Q: What does GGA-PBEsol give for Ca₂RuTaO₆ (#123)?
A: The formation energy is -2.47 eV/atom.